First-principles data

Within r2SCAN+U, In2CrVO6 (space group R3) is found to have a site moments (Cr) of 2.48 μB and a site moments (V) of 1.55 μB.
Ba2MgAgZn2 (space group Ibam) was studied in DFT (r2SCAN), where its site moments (Ba) equals 0.04 μB.
Within r2SCAN+U, Mg14ZnCrO16 (space group Pmmm) is found to have a site moments (Cr) of 3.16 μB.
Nb2CrMn (space group P4/mmm) was studied in DFT (r2SCAN), where its site moments (Nb) equals -0.27 μB, its site moments (Cr) equals 0.86 μB and its site moments (Mn) equals 0.46 μB.
Within r2SCAN+rVV10, PuBr2F4 (space group P-1) is found to have a site moments (Pu) of 3.69 μB and a site moments (Br) of -0.04 μB.
Cs3LiSc2Cl9 (space group P-3m1) was studied in r2SCAN+rVV10, where its site moments (Sc) equals 0.33 μB.
Within r2SCAN+U, EuCu3Fe4O12 (space group Im-3) is found to have a site moments (O) of 0.00 μB.
Ag5Co3F12 (space group P-62m) was studied in r2SCAN+U, where its site moments (Co) equals 2.76 μB.
Within r2SCAN+U, Mn3O2F4 (space group Pmn2_1) is found to have a site moments (O) of -0.08 μB.
HfNiRh2 (space group P4/mmm) was studied in DFT (r2SCAN), where its site moments (Hf) equals -0.07 μB, its site moments (Ni) equals 0.63 μB and its site moments (Rh) equals 0.28 μB.
Within DFT (r2SCAN), CaNi4Cu (space group F-43m) is found to have a site moments (Ca) of -0.04 μB and a site moments (Ni) of 0.53 μB.
MgTiNiRh (space group F-43m) was studied in DFT (r2SCAN), where its site moments (Ti) equals 0.05 μB, its site moments (Ni) equals 0.29 μB and its site moments (Rh) equals 0.08 μB.
Within DFT (r2SCAN), TiCr2Mn (space group F-43m) is found to have a site moments (Ti) of -0.65 μB and a site moments (Mn) of 2.28 μB.
CuMgP4O12 (space group C2/c) was studied in DFT (r2SCAN), where its site moments (Cu) equals 0.76 μB.
LiCrV(P2O7)2 (space group P1) was studied in r2SCAN+U, where its site moments (Cr) equals 2.43 μB and its site moments (V) equals 0.82 μB.
Gd2Y2CBr5 (space group C2/m) was studied in r2SCAN+rVV10, where its site moments (Y) equals 0.04 μB.
Within DFT (r2SCAN), ordered Zr0.75Ti0.25Fe2 (space group R3m) is found to have a site moments (Ti) of -1.27 μB.
Within DFT (r2SCAN), Cr3TaS8 (space group R-3m) is found to have a site moments (Cr) of 2.55 μB and a site moments (Ta) of 0.05 μB.
RbScPuCl6 (space group P-31c) was studied in r2SCAN+rVV10, where its site moments (Sc) equals 0.21 μB and its site moments (Pu) equals 5.25 μB.
Ta4Rh2N (space group Fd-3m) was studied in DFT (r2SCAN), where its site moments (Rh) equals 0.26 μB.
ScMnRuSi2 (space group I-4m2) was studied in DFT (r2SCAN), where its site moments (Sc) equals -0.11 μB, its site moments (Mn) equals 2.94 μB, its site moments (Ru) equals 0.09 μB and its site moments (Si) equals -0.05 μB.
Tl9NpTe6 (space group I4/m) was studied in r2SCAN+rVV10, where its site moments (Np) equals 3.85 μB.
Within DFT (r2SCAN), YbHfIr2 (space group P4/mmm) is found to have a site moments (Yb) of 0.41 μB.
Rb2Pu2VSe6 (space group C2/m) was studied in r2SCAN+rVV10, where its site moments (Pu) equals 4.44 μB and its site moments (V) equals 2.11 μB.
Within DFT (r2SCAN), La4Mn3RuSi4 (space group P-4m2) is found to have a site moments (Ru) of -0.24 μB.
LaTa4O12 (space group Im-3m) was studied in DFT (r2SCAN), where its site moments (O) equals 0.09 μB.
Rb4Y3UTe8 (space group R-3m) was studied in r2SCAN+rVV10, where its site moments (U) equals 2.81 μB.
Within r2SCAN+U, Cs9Fe2O8 (space group C2/c) is found to have a site moments (Fe) of 3.50 μB.
ordered Cs0.5K0.5VCl4 (space group R-3) was studied in r2SCAN+U+rVV10, where its site moments (V) equals 1.66 μB.
EuGaAl3 (space group I4mm) was studied in DFT (r2SCAN), where its site moments (Eu) equals 6.85 μB.
Na2PuO4 (space group Pbam) was studied in DFT (r2SCAN), where its site moments (Pu) equals 1.87 μB.
CrGeTe4 (space group Imma) was studied in r2SCAN+rVV10, where its site moments (Cr) equals 2.88 μB and its site moments (Ge) equals 0.03 μB.